First-principles data

- otherwise H-covered Si(110), band of the Si-H stretch of SiH bonded to three Si (2 modes per cell) at the reacting site before the step Si2H5* → SiH* + SiH4(g) (at two bonded surface atoms (Si-Si2H5 and Si-H)), 1.3 nm² cell: r2SCAN+rVV10 mean length of the stretching bonds 1.493 Å, Cartesian force constant between the bond's two atoms (along the bond) 15.9 eV/Å²